Relaxed structures from a DFT study of the reaction PH3(g) → PH2* + H* (dissociative adsorption; PH2 goes to the B atom and H to the Ge atom) at the two atoms of one dimer (bare Ge and bare B) on clean Ge(001)-2×1

They can include metastable forms and reference structures, such as a clean host or a free molecule. Learned potentials proposed many of the starting structures, and made any amorphous part.

A slab (BGe111H35P, net moment 1 μB), relaxed in r2SCAN+rVV10 with the first 64 atoms held:
148
Lattice="16.001 0 0 0 16.001 0 0 0 25" pbc="T T F"
H 2 0.829 6
H 6 0.829 6
H 10.001 0.829 6
H 14.001 0.829 6
H 2 3.171 6
H 6 3.171 6
H 10.001 3.171 6
H 14.001 3.171 6
H 2 4.829 6
H 6 4.829 6
H 10.001 4.829 6
H 14.001 4.829 6
H 2 7.171 6
H 6 7.171 6
H 10.001 7.171 6
H 14.001 7.171 6
H 2 8.83 6
H 6 8.83 6
H 10.001 8.83 6
H 14.001 8.83 6
H 2 11.172 6
H 6 11.172 6
H 10.001 11.172 6
H 14.001 11.172 6
H 2 12.83 6
H 6 12.83 6
H 10.001 12.83 6
H 14.001 12.83 6
H 2 15.172 6
H 6 15.172 6
H 10.001 15.172 6
H 14.001 15.172 6
Ge 2 2 7
Ge 6 2 7
Ge 10.001 2 7
Ge 14.001 2 7
Ge 2 6 7
Ge 6 6 7
Ge 10.001 6 7
Ge 14.001 6 7
Ge 2 10.001 7
Ge 6 10.001 7
Ge 10.001 10.001 7
Ge 14.001 10.001 7
Ge 2 14.001 7
Ge 6 14.001 7
Ge 10.001 14.001 7
Ge 14.001 14.001 7
Ge 0 2 8.414
Ge 4 2 8.414
Ge 8.001 2 8.414
Ge 12.001 2 8.414
Ge 0 6 8.414
Ge 4 6 8.414
Ge 8.001 6 8.414
Ge 12.001 6 8.414
Ge 0 10.001 8.414
Ge 4 10.001 8.414
Ge 8.001 10.001 8.414
Ge 12.001 10.001 8.414
Ge 0 14.001 8.414
Ge 4 14.001 8.414
Ge 8.001 14.001 8.414
Ge 12.001 14.001 8.414
Ge 4.063 0 9.824
Ge 7.989 0 9.827
Ge 12.057 0 9.826
Ge 15.981 0 9.829
Ge 4.019 4.003 9.831
Ge 7.939 4 9.825
Ge 12.021 3.996 9.815
Ge 15.934 4.003 9.826
Ge 4.066 8 9.826
Ge 7.977 8.001 9.817
Ge 12.056 8 9.818
Ge 15.993 8.001 9.82
Ge 4.02 11.998 9.831
Ge 7.939 12.001 9.824
Ge 12.021 12.004 9.815
Ge 15.934 11.998 9.826
Ge 2.03 0.001 11.143
Ge 1.967 4.001 11.143
Ge 9.982 3.98 11.129
Ge 2.033 8.001 11.145
Ge 10.02 8.001 11.13
Ge 1.967 12 11.143
Ge 9.982 12.02 11.128
Ge 10.031 0 11.156
Ge 6.029 0 11.332
Ge 14.018 0.001 11.337
Ge 5.978 4.012 11.344
Ge 13.964 4.007 11.335
Ge 6.03 8.001 11.338
Ge 14.03 8.001 11.308
Ge 5.978 11.99 11.344
Ge 13.963 11.995 11.335
Ge 1.995 2.001 12.533
Ge 9.994 2 12.539
Ge 1.994 6.001 12.535
Ge 9.948 5.983 12.483
Ge 1.994 10.001 12.536
Ge 9.948 10.019 12.484
Ge 1.995 14.001 12.531
Ge 9.994 14.001 12.536
Ge 5.998 2.003 12.793
Ge 13.987 2.007 12.795
Ge 6.02 6.012 12.819
Ge 13.978 6.021 12.787
Ge 6.02 9.989 12.817
Ge 13.978 9.98 12.786
Ge 5.999 13.999 12.794
Ge 13.987 13.995 12.797
Ge 3.908 1.873 14.128
Ge 11.897 1.915 14.138
Ge 0.078 2.128 14.124
Ge 8.082 2.133 14.133
Ge 0.07 5.873 14.125
Ge 8.135 5.931 14.128
Ge 3.911 6.134 14.131
Ge 11.847 6.207 14.066
Ge 11.847 9.796 14.066
Ge 3.912 9.87 14.131
Ge 0.069 10.124 14.125
Ge 8.134 10.069 14.127
Ge 0.079 13.87 14.124
Ge 8.084 13.867 14.132
Ge 3.907 14.131 14.127
Ge 11.896 14.089 14.137
Ge 0.978 -0.002 14.912
Ge 8.981 0 14.907
Ge 3.009 4.005 14.914
Ge 10.97 4.065 14.926
Ge 0.979 7.999 14.912
Ge 10.969 11.939 14.925
Ge 3.009 11.999 14.914
B 11.175 8.002 14.995
Ge 9.001 8 15.166
Ge 3.368 0.001 15.74
Ge 11.367 0.001 15.733
Ge 0.614 3.999 15.734
Ge 8.594 4.032 15.718
Ge 3.363 8.002 15.742
Ge 0.614 11.999 15.734
Ge 8.594 11.968 15.717
P 11.806 8.002 16.771
H 13.207 8.004 16.958
H 11.425 6.908 17.575
H 11.421 9.094 17.575

A slab (BGe111H35P, net moment 1 μB), relaxed in r2SCAN+rVV10 with the first 64 atoms held:
148
Lattice="16.001 0 0 0 16.001 0 0 0 25" pbc="T T F"
H 2 0.829 6
H 6 0.829 6
H 10.001 0.829 6
H 14.001 0.829 6
H 2 3.171 6
H 6 3.171 6
H 10.001 3.171 6
H 14.001 3.171 6
H 2 4.829 6
H 6 4.829 6
H 10.001 4.829 6
H 14.001 4.829 6
H 2 7.171 6
H 6 7.171 6
H 10.001 7.171 6
H 14.001 7.171 6
H 2 8.83 6
H 6 8.83 6
H 10.001 8.83 6
H 14.001 8.83 6
H 2 11.172 6
H 6 11.172 6
H 10.001 11.172 6
H 14.001 11.172 6
H 2 12.83 6
H 6 12.83 6
H 10.001 12.83 6
H 14.001 12.83 6
H 2 15.172 6
H 6 15.172 6
H 10.001 15.172 6
H 14.001 15.172 6
Ge 2 2 7
Ge 6 2 7
Ge 10.001 2 7
Ge 14.001 2 7
Ge 2 6 7
Ge 6 6 7
Ge 10.001 6 7
Ge 14.001 6 7
Ge 2 10.001 7
Ge 6 10.001 7
Ge 10.001 10.001 7
Ge 14.001 10.001 7
Ge 2 14.001 7
Ge 6 14.001 7
Ge 10.001 14.001 7
Ge 14.001 14.001 7
Ge 0 2 8.414
Ge 4 2 8.414
Ge 8.001 2 8.414
Ge 12.001 2 8.414
Ge 0 6 8.414
Ge 4 6 8.414
Ge 8.001 6 8.414
Ge 12.001 6 8.414
Ge 0 10.001 8.414
Ge 4 10.001 8.414
Ge 8.001 10.001 8.414
Ge 12.001 10.001 8.414
Ge 0 14.001 8.414
Ge 4 14.001 8.414
Ge 8.001 14.001 8.414
Ge 12.001 14.001 8.414
Ge 4.063 -0.001 9.824
Ge 7.984 0.003 9.824
Ge 12.052 0 9.827
Ge 15.982 0.001 9.828
Ge 4.02 4.002 9.829
Ge 7.94 4.002 9.824
Ge 12.021 3.996 9.816
Ge 15.936 4.003 9.826
Ge 4.067 8.001 9.828
Ge 7.977 7.996 9.818
Ge 12.047 8 9.825
Ge 15.989 8.001 9.821
Ge 4.023 11.998 9.829
Ge 7.946 12 9.825
Ge 12.022 12.004 9.813
Ge 15.938 11.999 9.824
Ge 2.03 0 11.144
Ge 1.968 4.001 11.143
Ge 9.982 3.975 11.129
Ge 2.033 8.001 11.145
Ge 10.008 7.994 11.141
Ge 1.971 11.999 11.141
Ge 9.988 12.017 11.131
Ge 10.02 0.001 11.153
Ge 14.019 0.003 11.333
Ge 5.978 4.009 11.342
Ge 13.966 4.008 11.334
Ge 6.033 8.004 11.342
Ge 14.026 8.002 11.314
Ge 5.982 11.993 11.34
Ge 13.969 11.997 11.328
Ge 6.03 15.999 11.332
Ge 1.999 2.001 12.534
Ge 9.995 1.998 12.54
Ge 1.996 6 12.534
Ge 9.968 5.976 12.51
Ge 2 10.002 12.535
Ge 9.982 10.002 12.499
Ge 2.003 13.998 12.53
Ge 10.004 14.007 12.52
Ge 6.003 2.001 12.792
Ge 13.993 2.008 12.792
Ge 6.013 6.008 12.815
Ge 13.986 6.019 12.788
Ge 6.028 9.999 12.818
Ge 13.987 9.988 12.783
Ge 6.017 13.998 12.795
Ge 13.995 13.997 12.788
Ge 3.913 1.875 14.128
Ge 11.905 1.92 14.136
Ge 0.08 2.131 14.124
Ge 8.085 2.132 14.138
Ge 0.076 5.873 14.122
Ge 8.115 5.892 14.146
Ge 3.91 6.133 14.13
Ge 11.902 6.204 14.134
Ge 11.879 9.819 14.082
Ge 3.917 9.87 14.129
Ge 0.076 10.125 14.119
Ge 8.136 10.135 14.137
Ge 0.084 13.874 14.118
Ge 8.109 13.855 14.129
Ge 3.918 14.132 14.125
Ge 11.884 14.107 14.086
B 11.08 8.013 14.677
Ge 0.984 0.003 14.91
Ge 3.009 4.004 14.916
Ge 10.967 4.07 14.928
Ge 0.98 7.999 14.911
Ge 9.052 8.012 14.948
Ge 3.021 12.001 14.922
Ge 8.994 15.997 14.89
Ge 11.08 11.958 15.095
Ge 3.374 0.002 15.737
Ge 0.614 4.002 15.736
Ge 8.585 4.013 15.748
Ge 3.366 8.002 15.741
Ge 0.622 12 15.723
Ge 11.372 15.997 15.712
Ge 8.597 11.995 15.783
H 13.709 11.999 17.021
P 12.302 12.034 17.154
H 12.133 13.195 17.934
H 12.097 11.029 18.122

A slab (BGe111H35P, net moment 1 μB), relaxed in r2SCAN+rVV10 with the first 64 atoms held:
148
Lattice="16.001 0 0 0 16.001 0 0 0 25" pbc="T T F"
H 2 0.829 6
H 6 0.829 6
H 10.001 0.829 6
H 14.001 0.829 6
H 2 3.171 6
H 6 3.171 6
H 10.001 3.171 6
H 14.001 3.171 6
H 2 4.829 6
H 6 4.829 6
H 10.001 4.829 6
H 14.001 4.829 6
H 2 7.171 6
H 6 7.171 6
H 10.001 7.171 6
H 14.001 7.171 6
H 2 8.83 6
H 6 8.83 6
H 10.001 8.83 6
H 14.001 8.83 6
H 2 11.172 6
H 6 11.172 6
H 10.001 11.172 6
H 14.001 11.172 6
H 2 12.83 6
H 6 12.83 6
H 10.001 12.83 6
H 14.001 12.83 6
H 2 15.172 6
H 6 15.172 6
H 10.001 15.172 6
H 14.001 15.172 6
Ge 2 2 7
Ge 6 2 7
Ge 10.001 2 7
Ge 14.001 2 7
Ge 2 6 7
Ge 6 6 7
Ge 10.001 6 7
Ge 14.001 6 7
Ge 2 10.001 7
Ge 6 10.001 7
Ge 10.001 10.001 7
Ge 14.001 10.001 7
Ge 2 14.001 7
Ge 6 14.001 7
Ge 10.001 14.001 7
Ge 14.001 14.001 7
Ge 0 2 8.414
Ge 4 2 8.414
Ge 8.001 2 8.414
Ge 12.001 2 8.414
Ge 0 6 8.414
Ge 4 6 8.414
Ge 8.001 6 8.414
Ge 12.001 6 8.414
Ge 0 10.001 8.414
Ge 4 10.001 8.414
Ge 8.001 10.001 8.414
Ge 12.001 10.001 8.414
Ge 0 14.001 8.414
Ge 4 14.001 8.414
Ge 8.001 14.001 8.414
Ge 12.001 14.001 8.414
Ge 4.059 0 9.825
Ge 7.985 0 9.83
Ge 12.059 0 9.826
Ge 15.984 0 9.827
Ge 4.022 3.998 9.823
Ge 7.937 4.002 9.825
Ge 12.024 3.996 9.816
Ge 15.943 4.002 9.826
Ge 4.06 8 9.827
Ge 7.978 8.001 9.824
Ge 12.054 8 9.823
Ge 15.992 8.001 9.819
Ge 4.023 12.003 9.823
Ge 7.937 12 9.826
Ge 12.024 12.004 9.816
Ge 15.943 11.999 9.826
Ge 2.027 0.001 11.149
Ge 1.98 3.999 11.14
Ge 9.982 3.978 11.125
Ge 2.029 8.001 11.149
Ge 10.021 8.001 11.143
Ge 1.98 12.001 11.139
Ge 9.981 12.023 11.126
Ge 10.031 0.001 11.154
Ge 6.024 0 11.333
Ge 14.023 0.001 11.335
Ge 5.972 4.009 11.342
Ge 13.97 4.008 11.331
Ge 6.024 8.001 11.338
Ge 14.029 8.001 11.312
Ge 5.972 11.992 11.342
Ge 13.969 11.994 11.331
Ge 1.992 2.002 12.535
Ge 9.992 2.001 12.536
Ge 1.981 5.989 12.519
Ge 9.959 5.98 12.509
Ge 1.98 10.013 12.521
Ge 9.958 10.021 12.512
Ge 1.993 13.999 12.531
Ge 9.992 14.002 12.535
Ge 5.988 2.001 12.794
Ge 13.992 2.009 12.79
Ge 5.985 6.008 12.815
Ge 13.987 6.018 12.786
Ge 5.984 9.993 12.814
Ge 13.986 9.984 12.785
Ge 5.988 14 12.796
Ge 13.992 13.993 12.792
Ge 3.898 1.87 14.137
Ge 11.903 1.915 14.13
Ge 0.075 2.13 14.13
Ge 8.078 2.13 14.129
Ge 0.096 5.868 14.081
Ge 8.096 5.887 14.136
Ge 3.878 6.142 14.129
Ge 11.899 6.197 14.129
Ge 11.9 9.808 14.131
Ge 3.879 9.857 14.13
Ge 0.095 10.133 14.083
Ge 8.094 10.114 14.138
Ge 0.078 13.869 14.127
Ge 8.079 13.87 14.13
Ge 3.896 14.129 14.134
Ge 11.902 14.09 14.13
B 11.051 8.003 14.656
Ge 0.975 -0.001 14.919
Ge 8.983 0 14.902
Ge 2.993 4.005 14.906
Ge 10.964 4.061 14.918
Ge 10.965 11.943 14.919
Ge 2.992 11.994 14.905
Ge 9.029 8 14.962
Ge 0.872 8 15.069
Ge 11.369 0.002 15.729
Ge 0.606 4.015 15.718
Ge 8.586 4.011 15.738
Ge 0.605 11.986 15.718
Ge 8.587 11.989 15.741
Ge 3.362 15.999 15.745
Ge 3.356 7.999 15.77
P 15.874 8.002 17.244
H 14.468 8.017 17.347
H 0.183 6.911 18.077
H 0.206 9.084 18.08

A slab (BGe111H35P, net moment 1 μB), relaxed in r2SCAN+rVV10 with the first 64 atoms held:
148
Lattice="16.001 0 0 0 16.001 0 0 0 25" pbc="T T F"
H 2 0.829 6
H 6 0.829 6
H 10.001 0.829 6
H 14.001 0.829 6
H 2 3.171 6
H 6 3.171 6
H 10.001 3.171 6
H 14.001 3.171 6
H 2 4.829 6
H 6 4.829 6
H 10.001 4.829 6
H 14.001 4.829 6
H 2 7.171 6
H 6 7.171 6
H 10.001 7.171 6
H 14.001 7.171 6
H 2 8.83 6
H 6 8.83 6
H 10.001 8.83 6
H 14.001 8.83 6
H 2 11.172 6
H 6 11.172 6
H 10.001 11.172 6
H 14.001 11.172 6
H 2 12.83 6
H 6 12.83 6
H 10.001 12.83 6
H 14.001 12.83 6
H 2 15.172 6
H 6 15.172 6
H 10.001 15.172 6
H 14.001 15.172 6
Ge 2 2 7
Ge 6 2 7
Ge 10.001 2 7
Ge 14.001 2 7
Ge 2 6 7
Ge 6 6 7
Ge 10.001 6 7
Ge 14.001 6 7
Ge 2 10.001 7
Ge 6 10.001 7
Ge 10.001 10.001 7
Ge 14.001 10.001 7
Ge 2 14.001 7
Ge 6 14.001 7
Ge 10.001 14.001 7
Ge 14.001 14.001 7
Ge 0 2 8.414
Ge 4 2 8.414
Ge 8.001 2 8.414
Ge 12.001 2 8.414
Ge 0 6 8.414
Ge 4 6 8.414
Ge 8.001 6 8.414
Ge 12.001 6 8.414
Ge 0 10.001 8.414
Ge 4 10.001 8.414
Ge 8.001 10.001 8.414
Ge 12.001 10.001 8.414
Ge 0 14.001 8.414
Ge 4 14.001 8.414
Ge 8.001 14.001 8.414
Ge 12.001 14.001 8.414
Ge 7.985 0.001 9.823
Ge 12.06 -0.001 9.823
Ge 15.982 -0.001 9.824
Ge 4.016 4.003 9.829
Ge 7.943 4.001 9.822
Ge 12.028 3.998 9.817
Ge 15.934 4.004 9.828
Ge 4.063 8.002 9.821
Ge 7.989 7.998 9.828
Ge 12.063 7.998 9.823
Ge 15.993 8.002 9.821
Ge 4.019 11.997 9.833
Ge 7.938 12.002 9.826
Ge 12.021 12.007 9.82
Ge 15.932 11.997 9.829
Ge 4.055 15.999 9.818
Ge 1.967 4.003 11.146
Ge 9.985 3.996 11.126
Ge 2.035 8.004 11.145
Ge 1.965 11.996 11.145
Ge 9.979 12.015 11.129
Ge 2.026 15.999 11.142
Ge 10.028 15.991 11.146
Ge 10.034 8.015 11.151
Ge 5.98 4.016 11.335
Ge 13.966 4.017 11.345
Ge 6.024 8.018 11.325
Ge 14.036 8.012 11.316
Ge 5.978 11.981 11.346
Ge 13.963 11.987 11.341
Ge 6.021 15.985 11.319
Ge 14.024 15.992 11.33
Ge 1.995 1.999 12.529
Ge 10.016 2.007 12.514
Ge 1.991 6.003 12.534
Ge 9.989 5.964 12.518
Ge 1.995 10 12.544
Ge 9.977 10.038 12.507
Ge 1.994 14 12.53
Ge 10.002 14.004 12.541
Ge 5.959 1.993 12.761
Ge 14.009 1.997 12.78
Ge 5.988 6.025 12.793
Ge 13.975 6.037 12.8
Ge 6.036 9.988 12.829
Ge 13.953 9.983 12.809
Ge 5.993 13.992 12.792
Ge 13.99 13.99 12.796
Ge 3.898 1.869 14.131
Ge 11.922 1.875 14.112
Ge 8.057 1.998 14.065
Ge 0.086 2.128 14.125
Ge 0.074 5.885 14.122
Ge 3.903 6.143 14.133
Ge 8.097 6.102 14.086
Ge 11.88 6.31 14.126
Ge 11.851 9.756 14.135
Ge 3.921 9.865 14.133
Ge 8.159 10.048 14.129
Ge 0.063 10.127 14.124
Ge 8.074 13.814 14.133
Ge 0.081 13.867 14.126
Ge 3.904 14.123 14.125
Ge 11.9 14.066 14.14
Ge 3.009 4.008 14.908
Ge 11.182 4.09 14.878
Ge 0.979 8.009 14.92
Ge 10.979 11.908 14.934
Ge 3.009 11.99 14.913
Ge 9.009 15.917 14.921
Ge 0.981 15.996 14.913
Ge 8.749 4.036 15.241
B 11.208 8.022 15.161
Ge 9.063 8.047 15.278
Ge 0.616 4.007 15.731
Ge 8.597 11.941 15.735
Ge 0.616 11.995 15.737
Ge 3.372 15.994 15.743
Ge 11.399 15.986 15.74
Ge 3.368 8.006 15.753
H 11.653 8.011 16.278
H 7.011 7.89 17.234
P 8.382 8.148 17.514
H 8.668 6.778 17.769

A slab (BGe111H35P, net moment 1 μB), relaxed in r2SCAN+rVV10 with the first 64 atoms held:
148
Lattice="16.001 0 0 0 16.001 0 0 0 25" pbc="T T F"
H 2 0.829 6
H 6 0.829 6
H 10.001 0.829 6
H 14.001 0.829 6
H 2 3.171 6
H 6 3.171 6
H 10.001 3.171 6
H 14.001 3.171 6
H 2 4.829 6
H 6 4.829 6
H 10.001 4.829 6
H 14.001 4.829 6
H 2 7.171 6
H 6 7.171 6
H 10.001 7.171 6
H 14.001 7.171 6
H 2 8.83 6
H 6 8.83 6
H 10.001 8.83 6
H 14.001 8.83 6
H 2 11.172 6
H 6 11.172 6
H 10.001 11.172 6
H 14.001 11.172 6
H 2 12.83 6
H 6 12.83 6
H 10.001 12.83 6
H 14.001 12.83 6
H 2 15.172 6
H 6 15.172 6
H 10.001 15.172 6
H 14.001 15.172 6
Ge 2 2 7
Ge 6 2 7
Ge 10.001 2 7
Ge 14.001 2 7
Ge 2 6 7
Ge 6 6 7
Ge 10.001 6 7
Ge 14.001 6 7
Ge 2 10.001 7
Ge 6 10.001 7
Ge 10.001 10.001 7
Ge 14.001 10.001 7
Ge 2 14.001 7
Ge 6 14.001 7
Ge 10.001 14.001 7
Ge 14.001 14.001 7
Ge 0 2 8.414
Ge 4 2 8.414
Ge 8.001 2 8.414
Ge 12.001 2 8.414
Ge 0 6 8.414
Ge 4 6 8.414
Ge 8.001 6 8.414
Ge 12.001 6 8.414
Ge 0 10.001 8.414
Ge 4 10.001 8.414
Ge 8.001 10.001 8.414
Ge 12.001 10.001 8.414
Ge 0 14.001 8.414
Ge 4 14.001 8.414
Ge 8.001 14.001 8.414
Ge 12.001 14.001 8.414
Ge 7.984 0.001 9.824
Ge 12.06 -0.001 9.822
Ge 15.983 -0.001 9.823
Ge 4.016 4.003 9.829
Ge 7.942 4.001 9.823
Ge 12.027 3.997 9.817
Ge 15.935 4.004 9.828
Ge 4.062 8.002 9.821
Ge 7.988 7.998 9.827
Ge 12.064 7.998 9.822
Ge 15.994 8.002 9.821
Ge 4.019 11.997 9.833
Ge 7.938 12.002 9.826
Ge 12.02 12.007 9.82
Ge 15.932 11.997 9.829
Ge 4.055 15.999 9.819
Ge 1.968 4.003 11.146
Ge 9.985 3.995 11.127
Ge 2.036 8.003 11.146
Ge 10.034 8.016 11.147
Ge 1.965 11.995 11.146
Ge 9.977 12.013 11.131
Ge 2.026 15.998 11.143
Ge 10.028 15.991 11.145
Ge 5.98 4.016 11.336
Ge 13.967 4.017 11.344
Ge 6.024 8.017 11.325
Ge 14.037 8.012 11.316
Ge 5.977 11.981 11.346
Ge 13.963 11.986 11.34
Ge 6.021 15.986 11.32
Ge 14.025 15.991 11.329
Ge 1.995 1.998 12.53
Ge 10.015 2.006 12.515
Ge 1.993 6.003 12.536
Ge 9.994 5.966 12.514
Ge 1.995 9.999 12.545
Ge 9.975 10.036 12.507
Ge 1.994 13.999 12.53
Ge 10.002 14.004 12.54
Ge 5.958 1.994 12.764
Ge 14.01 1.997 12.778
Ge 5.987 6.026 12.795
Ge 13.976 6.036 12.798
Ge 6.033 9.988 12.829
Ge 13.954 9.983 12.808
Ge 5.991 13.993 12.792
Ge 13.991 13.99 12.795
Ge 3.896 1.87 14.133
Ge 11.923 1.872 14.111
Ge 8.056 1.999 14.067
Ge 0.085 2.127 14.125
Ge 0.074 5.886 14.122
Ge 3.904 6.144 14.139
Ge 8.099 6.102 14.081
Ge 11.881 6.309 14.124
Ge 11.851 9.755 14.132
Ge 3.92 9.864 14.135
Ge 8.154 10.042 14.128
Ge 0.062 10.126 14.125
Ge 8.074 13.819 14.133
Ge 0.081 13.866 14.126
Ge 3.902 14.123 14.127
Ge 11.9 14.065 14.137
Ge 3.007 4.01 14.91
Ge 11.185 4.088 14.873
Ge 0.98 8.009 14.92
Ge 10.981 11.907 14.929
Ge 3.008 11.989 14.914
Ge 9.011 15.92 14.924
Ge 0.979 15.996 14.913
Ge 8.754 4.038 15.24
B 11.212 8.021 15.163
Ge 9.063 8.043 15.275
Ge 0.613 4.008 15.73
Ge 8.599 11.941 15.724
Ge 0.615 11.994 15.737
Ge 3.37 15.994 15.744
Ge 11.403 15.984 15.739
Ge 3.369 8.008 15.761
H 11.654 8.01 16.28
P 8.139 7.962 17.424
H 9.019 6.933 17.861
H 8.98 8.992 17.929

A slab (BGe111H35P, net moment 1 μB), relaxed in r2SCAN+rVV10 with the first 64 atoms held:
148
Lattice="16.001 0 0 0 16.001 0 0 0 25" pbc="T T F"
H 2 0.829 6
H 6 0.829 6
H 10.001 0.829 6
H 14.001 0.829 6
H 2 3.171 6
H 6 3.171 6
H 10.001 3.171 6
H 14.001 3.171 6
H 2 4.829 6
H 6 4.829 6
H 10.001 4.829 6
H 14.001 4.829 6
H 2 7.171 6
H 6 7.171 6
H 10.001 7.171 6
H 14.001 7.171 6
H 2 8.83 6
H 6 8.83 6
H 10.001 8.83 6
H 14.001 8.83 6
H 2 11.172 6
H 6 11.172 6
H 10.001 11.172 6
H 14.001 11.172 6
H 2 12.83 6
H 6 12.83 6
H 10.001 12.83 6
H 14.001 12.83 6
H 2 15.172 6
H 6 15.172 6
H 10.001 15.172 6
H 14.001 15.172 6
Ge 2 2 7
Ge 6 2 7
Ge 10.001 2 7
Ge 14.001 2 7
Ge 2 6 7
Ge 6 6 7
Ge 10.001 6 7
Ge 14.001 6 7
Ge 2 10.001 7
Ge 6 10.001 7
Ge 10.001 10.001 7
Ge 14.001 10.001 7
Ge 2 14.001 7
Ge 6 14.001 7
Ge 10.001 14.001 7
Ge 14.001 14.001 7
Ge 0 2 8.414
Ge 4 2 8.414
Ge 8.001 2 8.414
Ge 12.001 2 8.414
Ge 0 6 8.414
Ge 4 6 8.414
Ge 8.001 6 8.414
Ge 12.001 6 8.414
Ge 0 10.001 8.414
Ge 4 10.001 8.414
Ge 8.001 10.001 8.414
Ge 12.001 10.001 8.414
Ge 0 14.001 8.414
Ge 4 14.001 8.414
Ge 8.001 14.001 8.414
Ge 12.001 14.001 8.414
Ge 7.984 0.001 9.824
Ge 12.06 -0.001 9.823
Ge 15.983 -0.001 9.824
Ge 4.016 4.003 9.829
Ge 7.941 4.001 9.821
Ge 12.028 3.997 9.817
Ge 15.935 4.004 9.828
Ge 4.062 8.003 9.821
Ge 7.989 7.998 9.828
Ge 12.062 7.998 9.823
Ge 15.993 8.003 9.82
Ge 4.018 11.997 9.832
Ge 7.938 12.002 9.826
Ge 12.02 12.007 9.819
Ge 15.931 11.997 9.829
Ge 4.055 15.999 9.819
Ge 1.967 4.002 11.146
Ge 9.984 3.992 11.123
Ge 2.035 8.005 11.144
Ge 1.965 11.997 11.145
Ge 9.979 12.011 11.13
Ge 2.026 15.998 11.143
Ge 10.028 15.988 11.145
Ge 10.035 8.012 11.153
Ge 5.98 4.016 11.335
Ge 13.967 4.017 11.344
Ge 6.024 8.019 11.325
Ge 14.037 8.012 11.316
Ge 5.977 11.982 11.345
Ge 13.962 11.986 11.341
Ge 6.021 15.986 11.32
Ge 14.025 15.992 11.33
Ge 1.994 1.998 12.531
Ge 10.015 2.004 12.511
Ge 1.992 6.004 12.534
Ge 9.995 5.958 12.516
Ge 1.993 10.001 12.543
Ge 9.971 10.036 12.51
Ge 1.995 13.999 12.531
Ge 10.003 14 12.541
Ge 5.96 1.994 12.763
Ge 14.01 1.998 12.779
Ge 5.988 6.026 12.791
Ge 13.977 6.036 12.798
Ge 6.033 9.99 12.829
Ge 13.952 9.983 12.809
Ge 5.991 13.993 12.793
Ge 13.991 13.99 12.795
Ge 3.898 1.869 14.133
Ge 11.921 1.877 14.107
Ge 8.059 2.004 14.065
Ge 0.085 2.127 14.127
Ge 0.075 5.886 14.122
Ge 3.904 6.144 14.135
Ge 8.098 6.105 14.08
Ge 11.884 6.311 14.127
Ge 11.849 9.756 14.133
Ge 3.918 9.867 14.131
Ge 0.062 10.127 14.125
Ge 8.152 10.051 14.134
Ge 8.074 13.819 14.134
Ge 0.08 13.866 14.126
Ge 3.903 14.124 14.128
Ge 11.902 14.067 14.139
Ge 3.011 4.01 14.908
Ge 11.185 4.093 14.878
Ge 0.979 8.01 14.921
Ge 10.982 11.91 14.932
Ge 3.006 11.991 14.915
Ge 9.01 15.923 14.92
Ge 0.979 15.995 14.914
Ge 8.751 4.044 15.243
B 11.207 8.022 15.16
Ge 9.061 8.045 15.276
Ge 0.618 4.008 15.731
Ge 8.601 11.946 15.732
Ge 0.613 11.995 15.738
Ge 3.37 15.994 15.745
Ge 11.4 15.989 15.737
Ge 3.369 8.009 15.752
H 11.648 8.009 16.278
H 7.091 8.292 17.321
P 8.416 7.814 17.513
H 8.908 9.097 17.881
